Ge1 Ni4 Pt1 Si2 Ti4 (Pm) by r2SCAN -> E_mix (ref. Ti₂Ni₂GeSi and Ti₂Ni₂PtSi, both P21/m) 17.62 meV atom⁻¹